Computed values

We ran r²SCAN on C2MgSnZr4 (space group P-6m2, no. 187) and found that its mean Bader charge (Zr) is 1.38 e and its mean Bader charge (Sn) is -0.98 e.

When Ca2RhZn2 (space group Immm, no. 71) is calculated with r²SCAN, the mean Bader charge (Ca) is 1.33 e, the mean Bader charge (Rh) is -1.58 e and the mean Bader charge (Zn) is -0.54 e.

When AmO9P3 (space group C222_1, no. 20) is calculated with r²SCAN, the mean Bader charge (Am) is 2.34 e, the mean Bader charge (P) is 3.89 e and the mean Bader charge (O) is -1.56 e.

When FGaLa (space group R-3m, no. 166) is calculated with r²SCAN, the mean Bader charge (La) is 1.75 e, the mean Bader charge (Ga) is -0.89 e and the mean Bader charge (F) is -0.86 e.

When Ni4VZn (space group C2/m, no. 12) is calculated with r²SCAN, the mean Bader charge (V) is 0.98 e, the mean Bader charge (Ni) is -0.31 e and the mean Bader charge (Zn) is 0.26 e.

When Bi2SeTeY4 (space group P2/m, no. 10) is calculated with r2SCAN+rVV10, the mean Bader charge (Y) is 1.68 e, the mean Bader charge (Bi) is -1.77 e, the mean Bader charge (Te) is -1.57 e and the mean Bader charge (Se) is -1.63 e.

We ran r²SCAN on Pt2TiAl (space group C2/m) and found that its mean Bader charge (Pt) is -1.78 e, its mean Bader charge (Ti) is 1.46 e and its mean Bader charge (Al) is 2.10 e.

When Rb3ErBi2S6 (space group C2/m) is calculated with r2SCAN+rVV10, the mean Bader charge (Rb) is 0.80 e, the mean Bader charge (Er) is 1.98 e, the mean Bader charge (Bi) is 1.39 e and the mean Bader charge (S) is -1.19 e.